Task: estimate the rev-vdW-DF2 result for Pd3Te2Se2 (space group Cm) (remark: doubtful: it includes the strain energy of another functional's geometry).
Answer: E_form -0.30 eV/atom

Q: What does DFT-LDA give for cubic ordered Hf0.75Zr0.25CoNiZn (space group P-43m, cubic) (remark: doubtful: it includes the strain energy of another functional's geometry)?
A: The E_form is -0.39 eV/atom.